DFT results

crystal	symmetry	system	method	result
Tl₃CuP₂Te₂	P4̄m2	-	PET-MAD-S 1.6 (machine-learned potential)	lowest optical phonon at the zone centre (negative if imaginary) 31.99 cm⁻¹; mean lattice thermal conductivity at 300 K 5.759 W/(m K); lattice thermal conductivity across the c axis at 300 K 6.220 W/(m K); lattice thermal conductivity along the c axis at 300 K 4.838 W/(m K); mean lattice thermal conductivity at 300 K with a single isotope of each element 5.812 W/(m K)
In₂Se₂BrI	Cm	in the unit cell of In₂Te₂BrI	rVV10	lowest optical phonon at the zone centre (negative if imaginary) 22.46 cm⁻¹
TaRu2Si	P4/mmm	-	PET-MAD-S 1.6 (machine-learned potential)	lowest optical phonon at the zone centre (negative if imaginary) 112.1 cm⁻¹
Si2N2O	Cmc21	+1.5% biaxial strain in the (001) plane	DFT (r2SCAN)	lowest optical phonon at the zone centre (negative if imaginary) 186.7 cm⁻¹; mean lattice thermal conductivity at 300 K 105.6 W/(m K); mean lattice thermal conductivity at 300 K with a single isotope of each element 107.6 W/(m K)
AgAlSnSe4	I-4	-	DFT (r2SCAN)	lowest optical phonon at the zone centre (negative if imaginary) 45.83 cm⁻¹; mean electronic relative permittivity 6.921; mean lattice thermal conductivity at 300 K 1.965 W/(m K); lattice thermal conductivity across the c axis at 300 K 1.876 W/(m K); lattice thermal conductivity along the c axis at 300 K 2.144 W/(m K); mean lattice thermal conductivity at 300 K with a single isotope of each element 1.978 W/(m K)
PdSb2	Pnnm	+2.4% uniaxial strain along [010]	PET-OMAD-S (machine-learned potential)	lowest optical phonon at the zone centre (negative if imaginary) 66.45 cm⁻¹
D022 VAl3	I4/mmm	-	HISS	lowest optical phonon at the zone centre (negative if imaginary) 235.3 cm⁻¹
Li₃FrS₂	P3̄m1	+1% (101̄0) biaxial strain	DFT (r2SCAN)	lowest optical phonon at the zone centre (negative if imaginary) -42.96 cm⁻¹; mean electronic relative permittivity 2.756; long-wavelength refractive index (mean over directions) 1.660